Relaxed structures from a DFT study of the aqueous cleavage of the Si-C bond of SiF3-CH2Cl (a cluster model of a low-k film, as made or after a plasma) by OH⁻; 3 further explicit waters

They can include metastable forms and fragments. Learned potentials proposed many of the starting structures.

The reactants' complex (1 C, 1 Cl, 3 F, 9 H, 4 O and 1 Si atoms, charge -1, singlet), relaxed in B3LYP-D4 in a continuum of water:
19
pbc="F F F"
F -0.828 -1.486 1.37
Si 0.727 -1.158 1.335
F 1.386 -2.039 2.485
F 1.303 -1.721 -0.034
C 1.079 0.635 1.569
Cl 0.497 1.162 3.202
O -0.828 0.546 -1.464
O 1.707 1.089 -1.791
O -1.24 -1.983 -1.979
O -2.332 1.267 0.55
H 0.562 1.238 0.813
H 2.158 0.835 1.513
H -1.247 0.994 -2.212
H 1.95 1.704 -1.085
H 0.72 0.891 -1.636
H -1.061 -1.001 -1.772
H -0.411 -2.434 -1.765
H -1.737 0.97 -0.221
H -2.403 0.49 1.121

The products' complex (1 C, 1 Cl, 3 F, 9 H, 4 O and 1 Si atoms, charge -1, singlet), relaxed in B3LYP-D4 in a continuum of water:
19
pbc="F F F"
F -0.754 -0.765 2.044
Si -0.79 -0.874 0.357
F -0.825 -1.018 -1.352
F -0.497 -2.489 0.459
C 2.416 -1.644 -2.168
Cl 2.412 0.145 -2.452
O 0.518 0.171 0.282
O 0.249 2.56 1.627
O -2.56 2.202 1.656
O -2.377 -0.334 0.379
H 2.877 -1.825 -1.191
H 1.374 -1.98 -2.181
H 0.851 0.342 -0.615
H 0.421 1.697 1.18
H 0.649 2.471 2.505
H -1.599 2.404 1.703
H -2.584 1.317 1.237
H 2.997 -2.107 -2.972
H -2.777 -0.272 -0.501

An intermediate (1 C, 1 Cl, 3 F, 9 H, 4 O and 1 Si atoms, charge -1, singlet), relaxed in B3LYP-D4 in a continuum of water:
19
pbc="F F F"
F -1.193 0.765 -0.916
Si 0.295 1.631 -0.759
F 1.702 2.598 -0.583
F -0.317 2.761 -1.79
C 1.283 0.216 -1.548
Cl 2.467 -0.517 -0.361
O -1.053 -0.254 2.44
O -0.008 1.732 0.889
O -1.682 -1.97 -0.993
O 0.078 -2.413 1.164
H 1.895 0.577 -2.386
H 0.663 -0.619 -1.893
H -2.013 -0.267 2.305
H -0.726 0.486 1.871
H 0.674 2.213 1.381
H -1.561 -1.001 -1.033
H -1.078 -2.236 -0.264
H -0.321 -1.666 1.678
H 0.896 -2.036 0.799

An intermediate (1 C, 1 Cl, 3 F, 9 H, 4 O and 1 Si atoms, charge -1, singlet), relaxed in B3LYP-D4 in a continuum of water:
19
pbc="F F F"
F -1.119 -1.513 -1.653
Si 0.167 -0.865 -0.737
F 0.659 -2.466 -0.352
F 1.253 -0.285 0.444
C 1.409 -0.726 -2.204
Cl 0.795 0.196 -3.67
O -0.435 2.598 1.079
O -0.554 0.717 -0.776
O -1.11 -1.215 0.879
O -0.968 0.608 2.847
H 2.332 -0.204 -1.917
H 1.686 -1.712 -2.599
H 0.469 2.944 1.102
H -0.724 1.407 2.31
H -1.277 0.784 -1.412
H -0.909 -2.082 1.266
H -1.026 -0.557 1.628
H -0.441 1.924 0.338
H -0.207 0.448 3.426
